DFT results

Crystal  Symmetry  System  Functional  DOS within ~0.4 eV of E_F [states/eV per atom]
Au4Ag3Al  #123  Vac_Al^{0} center, 32-atom supercell  PBEsol  0.272